{"compound": "Pd2PtNi5", "space_group": "Cmmm", "method": "DFT-PBEsol", "calculated density [g cm⁻³]": 11.99, "mean nearest-neighbour distance [angstrom]": 2.539, "a [angstrom]": 7.167, "b-axis length [angstrom]": 7.359, "c lattice constant [angstrom]": 3.685, "average distance d_avg from Pt to the 12 nearest atoms [angstrom]": 2.599}
{"compound": "La3NiCu3", "space_group": "C2/m", "system": "(001) surface, 14.5 Å film", "method": "SOGGA", "D(E) averaged from about 0.2 eV below to about 0.2 eV above EF [states/eV per atom]": 0.836}
{"compound": "(001) perovskite gadolinium indate surface", "system": "slab thickness = 8.3 Å", "method": "DFT (r2SCAN)", "largest atomic spin magnetic moment [Bohr magnetons]": 6.928}
{"compound": "SnSi5C6", "space_group": "Pmm2", "system": "Ga substituting for Sn, 1 in 6", "method": "r2SCAN+SOC", "remark": "doubtful", "energy of substitution [eV]": -0.7}
{"compound": "CsCuCdSe2", "space_group": "C2/m", "system": "neutral Cs monovacancy (VCs), pure-element reservoirs, 30-atom supercell", "method": "optPBE-vdW", "remark": "doubtful: it includes the strain energy of another functional's geometry", "E_form [eV]": 3.3}
{"compound": "CrGe", "space_group": "P6/mmm", "method": "HISS", "D(E) averaged from about 0.2 eV below to about 0.2 eV above EF [states/eV per atom]": 0.351}
{"compound": "As2OS2", "space_group": "P1", "system": "two-dimensional crystal, 2-layer", "method": "r2SCAN+rVV10", "direction-averaged hole mass mh (harmonic mean) [m0]": 1.780}
{"compound": "(110) InSn2Sb surface", "space_group": "I-42d", "system": "slab thickness = 9.3 Å", "method": "DFT-PBEsol", "mean nearest-neighbour distance [angstrom]": 2.828, "slab thickness between the outermost nuclei [angstrom]": 7.724, "smallest interatomic separation [angstrom]": 2.790}
{"compound": "YPdAs2", "space_group": "C2/m", "method": "DFT (r2SCAN)", "D(E) averaged from about 0.4 eV below to about 0.4 eV above EF [states/eV per atom]": 0.619}
{"compound": "EuAgSeF", "system": "(101) film, about 11 Å thick, with Te for the outermost Se", "method": "hybrid DFT (HSE06)", "remark": "doubtful", "calculated band gap [eV]": 0.6}
{"compound": "Hf4SiC2", "space_group": "P21/m", "system": "B on the C site (BC), 1-in-8 replacement", "method": "r2SCAN+SOC", "remark": "doubtful: it includes the strain energy of another functional's geometry", "energy of substitution [eV]": 1.0}
{"compound": "(110) scrutinyite-type tin dioxide surface", "system": "slab thickness = 11.0 Å", "method": "DFT (r2SCAN)", "specific surface energy [J/m^2]": 1.5}
{"compound": "Ca3Cu4", "space_group": "R-3", "system": "Au on the Cu site (AuCu) (site 1 of 3), 1-in-16 replacement", "method": "WC", "D(E) averaged from about 0.4 eV below to about 0.4 eV above EF [states/eV per atom]": 0.455}
{"compound": "Sc2MnS4", "space_group": "C2/m", "system": "Cl on the S site (ClS) (4-fold site), 1-in-16 replacement", "method": "PBEsol+DMFT", "maximum PM-phase persistent d-shell moment [Bohr magnetons]": 4.759, "largest unscreened (instantaneous) d-shell local moment [Bohr magnetons]": 4.785}
{"compound": "(0001) MgMn2F6 surface", "space_group": "R-3", "system": "slab thickness = 15.2 Å", "method": "DFT (r2SCAN)", "largest atomic spin magnetic moment [Bohr magnetons]": 4.417}
{"compound": "Ba3V2O8", "space_group": "R-3m", "system": "Ru substituting for V, 1 in 8", "method": "DFT (r2SCAN)", "energy of substitution [eV]": 7.6}
{"compound": "(001) Ti2As surface", "space_group": "I4/mmm", "system": "slab thickness = 14.1 Å", "method": "DFT (r2SCAN)", "work function φ [eV]": 3.1}
{"compound": "ScInN2", "space_group": "P-4m2", "system": "C on the N site (CN), 1-in-16 replacement", "method": "DFT (r2SCAN)", "remark": "doubtful", "largest atomic spin magnetic moment [Bohr magnetons]": 0.599}
{"compound": "V2Pt9Ag", "space_group": "P4/mmm", "system": "neutral Ag-on-Pt antisite (Ag_Pt) (site 3 of 4), pure-element reservoirs, 24-atom supercell", "method": "DFT (r2SCAN)", "E_form [eV]": 1.1}
{"compound": "La3Ni7Cu2", "space_group": "C2/m", "system": "(100) surface, 4.1 Å film", "method": "DFT (r2SCAN)", "remark": "doubtful: the average over energy may be far from the value at the Fermi level itself, and can even change the other way", "D(E) averaged from about 0.2 eV below to about 0.2 eV above EF [states/eV per atom]": 0.795}
{"compound": "LaCoAl6", "space_group": "P4/mmm", "method": "DFT-PBEsol", "D(E) averaged from about 0.4 eV below to about 0.4 eV above EF [states/eV per atom]": 0.392}
{"compound": "CsLi2Sb", "space_group": "Pmmn", "method": "DFT-PBEsol", "K0 [GPa]": 17}
{"compound": "BaCaMnTe3", "space_group": "Cmcm", "system": "Bi on the Te site (BiTe) (6-fold site), 1-in-18 replacement", "method": "r2SCAN+rVV10", "remark": "not the ground state; doubtful: it includes the strain energy of another functional's geometry", "energy of substitution [eV]": 2.3}
{"compound": "MgYCu2", "space_group": "Fm-3m", "system": "Ti on the Y site (TiY), 1-in-8 replacement", "method": "DFT (r2SCAN)", "energy of substitution [eV]": 0.3}